Compound, Symmetry, Functional, Remark, Energy of mixing from SrAg2Te2 and SrCu2Te2 in the I4/mmm structure [meV/atom]
orthorhombic AgCu3Sr2Te4, C222, optPBE-vdW, doubtful: the cell and its end members may not have kept one structure, 15.92